Simulation summary

Nb (110) surface, no adsorbates, etch step CF4(g) → CF (on 3 Nb) + 3 F (each on 3 Nb) (CF4 breaking its C-F bond), cell area 1.23 nm²
functional: rev-vdW-DF2//r2SCAN+rVV10
remark: not checked against measurements
adsorption energy E_ads prior to reaction, with negative values for exothermic adsorption: -0.12 eV
E(product) − E(separated reactants): -6.81 eV

bare Cu(111), O atom (in OH; bonded to H, and to 3 Cu of the surface) of reacted HNO3 (split into NO2 (on Cu) and OH (on Cu)), coverage 1.14 per nm²
functional: RPBE ΔSCF on r2SCAN+rVV10 geometries
remark: other products may be lower
O 1s binding energy (referenced to the Fermi level, calibrated to one measured line): 531.04 eV

MgZnO₂:Mo (space group Pmc2₁) with Mo substituting 6.25% of Zn, [Mo_Zn] = 1.3×10²¹ cm⁻³, ordered alloy, periodic array of neutral dopants, at the undoped r2SCAN lattice, site symmetry 1, no spin-orbit coupling
functional: TASK on r2SCAN geometries
remark: not checked against measurements; another form is close in energy, and other methods may prefer it
conduction band velocity normalized to the undoped band's at the level one electron per dopant would reach (corrected for the dopant array's band folding): 0.93
conduction-band spectral weight after unfolding, at the energy one electron per impurity atom would reach: 89 %
Mo character of the conduction band at the Fermi level corresponding to one electron per dopant: 8.9 %
replaced-atom character of the undoped conduction band at the energy corresponding to a filling of one electron per dopant: 2.1 %

SiC in F-43m, under a constant hydrostatic pressure of 4 GPa, in tension along [100], other stresses relaxed, stress and strain counted from the hydrostatic state
functional: HSE06 on r2SCAN geometries
remark: on a coarse k-mesh that may miss the band edges
band gap at the r2SCAN maximum stress: 0.06 eV